First-principles data

Compound & System & Functional & Remark & Result \\
\hline
Pca2_1 Hf$_{0.5}$Zr$_{0.5}$O$_{2}$(111) ferroelectric capacitor with Ir(111) electrodes under short-circuit boundary conditions & 6 cation planes thick, ordered alloy, fcc Ir strained to fit the film, abrupt single-domain model, polarization counted from cubic fluorite, polarized from bottom to top, with one O vacancy just above cation plane 4 from the bottom (by its place in the cubic fluorite), on a site that is fourfold in the bulk, one per 45 Å², neutral cell & r²SCAN+rVV10 & not checked against measurements & distance from the vacancy to the nearest Zr atom after relaxation 2.18 Å; distance from the vacancy to the nearest O atom after relaxation 2.41 Å; distance from the vacancy to the nearest Hf atom after relaxation 2.24 Å \\
gaseous NiH(GeH3)Cl2 & - & PW6B95-D3(BJ)//ωB97X-D3(BJ) & spin-contaminated; a species has a lower, rearranged form & spin-state energy of the triplet with respect to the singlet 7.6 kJ/mol \\
reaction Ir(cod)(Cp)* → Ir(Cp)* + cod* on Ir(111) precovered with 7.4 O per nm² & 1.61 nm² cell, cod: 1,5-cyclooctadiene & harmonic transition-state theory on rev-vdW-DF2 & this method missed its lab check on clean surfaces' barriers; DFT didn't follow the whole path; may be too fast, as any rise to the separated fragments isn't counted & log10 k$_{f}$(200 °C) in s⁻¹ -2.2; log10 k$_{f}$(300 °C) in s⁻¹ 0.6; log10 k$_{f}$(400 °C) in s⁻¹ 2.6 \\
amorphous InGaO_x (In/Ga = 3/1) & In atom (bonded to 5 O; to 6 O without the defect; 3.13 Å from the defect) at an O vacancy holding two H (charge +2; as one H on metal and a hydroxyl; the missing O was bonded to 4 In; nearest metals In at 2.2 Å, In at 2.2 Å, In at 2.2 Å, In at 2.7 Å and In at 3.8 Å) & LAK on r²SCAN geometries & such values missed their lab check, which had only other elements; a learned potential made the glass & nuclear quadrupole interaction constant C_Q(¹¹⁵In) -282 MHz \\
wurtzite AlN(0001) capacitor with Ru(0001) electrodes under short-circuit boundary conditions & 8 cation planes thick, hcp Ru strained to fit the film, abrupt single-domain model, with 1/3 N removed for each outermost cation at its top interface, polarized toward the top interface, planes counted from the interface that the polarization points away from & r²SCAN+rVV10 & not checked against measurements & local cation–anion polar displacement normal to the interface at cation plane 7 0.51 Å \\
(10$\bar{1}$0) face of beta-Si$_{3}$N$_{4}$ carrying 4.5 NH$_{2}$ sites and 4.5 NH sites per nm² & band of the symmetric C-H stretch of CH3 bonded to Si (3 modes per cell) at the reacting site after the step N-H* + SiMe3(NMe2) → N-SiMe3* + HNMe2, 1.3 nm² cell & rev-vdW-DF2 & the product may have lower forms & average length of the stretching bonds 1.104 Å \\
wurtzite Al$_{0.67}$Sc$_{0.33}$N(0001) capacitor with Ru(0001) electrodes under short-circuit boundary conditions & 8 cation planes thick, ordered alloy with zigzag chains of the rarer cation, hcp Ru strained to fit the film, abrupt single-domain model, with 1/3 N removed for each outermost cation at its top interface, polarized toward the top interface & PBEsol with a finer k-mesh on r²SCAN+rVV10 geometries & the same calculation in HSE06 missed its lab check & φ$_{Bn}$ at the interface where P points from the electrode into the film 1.09 eV; Φ$_{n}$ (P pointing toward the interface) 0.61 eV; E$_{F}$ − E$_{V}$ at the interface that the polarisation points away from 1.62 eV; E$_{F}$ − E$_{V}$ at the interface that the polarisation points towards 2.11 eV \\
amorphous InGaO_x (In/Ga = 1/5) & O atom (bonded to 1 In and 2 Ga; 3.54 Å from the defect) at an O vacancy holding one H (charge -1; as H on metal; the missing O was bonded to 1 In and 2 Ga; nearest metals Ga at 1.6 Å, In at 1.7 Å, Ga at 2.2 Å, Ga at 3.3 Å and In at 3.4 Å) & LAK on r²SCAN geometries & such values missed their lab check; a learned potential made the glass; metals trap two of the electrons, and in HSE06 such forms are almost never as stable as charge +1; includes a lasting rearrangement of the glass & C_Q(¹⁷O) 5.15 MHz \\
amorphous HfO$_{2}$ surface at a coverage of 6.7 OH per nm² & N atom (bonded to 2 H and C, and to Hf of the surface) of intact adsorbed tBuNH2, coverage 0.84 per nm² & r²SCAN+rVV10 & one small patch, and a learned potential made the glass & bond distance R(N–H) 1.02 Å; bond distance R(N–C) 1.49 Å; adsorbate–substrate bond distance d(N–Hf) 2.44 Å; height h above the top non-H atom of the adsorbate-free slab -1.4 Å \\
low-cristobalite SiO$_{2}$(101) (single-silanol coverage: 4.9 nm⁻²) & band of the O-H stretch of weakly hydrogen-bonded OH bonded to Si (the higher in wavenumber of 2 such; 2 modes per cell) at the reacting site before the step O-H* + HfCp(NMe2)3 → O-Hf(C5H5)(NMe2)2* + HNMe2, 1.6 nm² cell & DFT-PBEsol & such values missed their lab check in r2SCAN+rVV10 & harmonic vibrational frequency (intensity-weighted average) 3589 cm^-1 \\
GaMe3 adsorbed on Si(111), with one F on each top Si atom & coverage 0.87 per nm², intact & r²SCAN+rVV10 & an idealized termination & nearest nonbonded approach of adsorbate Ga to surface F 2.58 Å \\
α-aluminium oxide & Mn-on-Al substitution, charge -1, spin 5/2, about C3 symmetry, nucleus: Al with 6 O at 1.81 to 1.98 Å, 3.63 Å from the atom with the most spin, mean of 3 alike & hybrid DFT (HSE06) & the isotropic part lacks core polarization & smallest-magnitude principal value of the ²⁷Al hyperfine tensor 0.61 MHz; ²⁷Al principal hyperfine constant A$_{ii}$ (middle in magnitude) 0.76 MHz; largest-magnitude principal component of A(²⁷Al) 1.99 MHz \\